First-principles data

* Hf2Sn3Se10 in C2/m: MACE-MPA-0 (machine-learned potential) (remark: doubtful: it includes the strain energy of another functional's geometry) formation energy from the elements -0.71 eV per atom
* Pt2Ni3Cu in P4/mmm: PBEsol net magnetic moment μ 0.35 Bohr magnetons per atom
* Cu2CdO4 in I41/a, Hg substituting for Cd, 1 in 4: PET-OMAD-S+D3(BJ) (machine-learned potential) substitution energy 1.81 eV
* VRh6Ga in P4/mmm, Ag substituting for Rh (next to 8 Rh and 4 V), 1 in 24: BEEF-vdW DOS near EF (about ±0.4 eV) 0.888 states/eV per atom
* (100) ZrScSi surface in P4/nmm, thickness t = 12.0 Å: r2SCAN surface energy σ 1.63 J/m2
* (100) Zn2IrTa surface in I-4m2, thickness t = 6.3 Å: r2SCAN mean nearest-neighbour distance 2.597 Å, separation of the film's two opposite outermost atomic planes 5.103 Å, shortest interatomic distance 2.555 Å
* ZnSnPBi in Cc: PET-MAD-S 1.6 (machine-learned potential) bulk modulus B0 50 GPa
* Mo5Ta2 in I4/mmm: PET-MAD-S 1.6 (machine-learned potential) GH 95.49 GPa, modulus of elasticity (Hill average) 243.1 GPa, stiffness matrix element C11 322.8 GPa, stiffness matrix element C12 105.9 GPa, stiffness matrix element C13 108.9 GPa, stiffness matrix element C33 313.3 GPa